Simulation summary

[MACE-MPA-0 (machine-learned potential)] Cd2Si2P3I3 (Cm) (remark: doubtful: it includes the strain energy of another functional's geometry): formation energy = -0.11 eV/atom
[vdW-DF-cx] monoclinic Pb2Si2Se3Te3 (Cm) (remark: doubtful: it includes the strain energy of another functional's geometry): formation energy = -0.14 eV/atom
[LDA] CuAu-ordered InGaSb2 (P-4m2): formation energy = -0.09 eV/atom
[LDA] monoclinic Ti5Nb2N7 (C2/m), C2/m ordering, 48% unlike pairs: formation energy = -2.20 eV/atom
[r²SCAN] monoclinic Ca5CdO6 (Cm) (remark: doubtful: it includes the strain energy of another functional's geometry): formation energy = -2.80 eV/atom
[MACE-MPA-0 (machine-learned potential)] monoclinic Al4GeO8 (C2/m): formation energy = -2.86 eV/atom
[WC] PbTi2GeO6 (P4mm): formation energy = -2.31 eV/atom
[GGA-PBE] Pb4SSeTe2 (C2/m): formation energy = -0.47 eV/atom
[MACE-MPA-0 (machine-learned potential)] hexagonal InSn (P63/mmc) (remark: doubtful: it relaxed to a cell whose proportions differ from the given one's by over 8%): formation energy = 0.10 eV/atom
[GGA-PBE] tetragonal CdSc2O4 (I-4): formation energy = -2.61 eV/atom
[GGA-PBEsol] orthorhombic Ba3ZrTi2O9 (Pmm2): formation energy = -3.31 eV/atom
[SCAN] BC2N (Pmm2) (remark: doubtful: it includes the strain energy of another functional's geometry): formation energy = -0.23 eV/atom
[MACE-MPA-0 (machine-learned potential)] FeIrNi2 (Fm-3m): formation energy = 0.12 eV/atom
[r2SCAN+D3(BJ)] trigonal SnO2 (P3221) (remark: doubtful: it includes the strain energy of another functional's geometry): formation energy = -1.48 eV/atom [expt.: SnO2 (tetragonal, P42/mnm): formation enthalpy = -580.7 kJ/mol (298 K)]
[r²SCAN] ScBiAl2O6 (R3) (remark: doubtful: it includes the strain energy of another functional's geometry): formation energy = -2.91 eV/atom
[r²SCAN] hexagonal WAl5 (P6322) (remark: doubtful: it includes the strain energy of another functional's geometry): formation energy = -0.18 eV/atom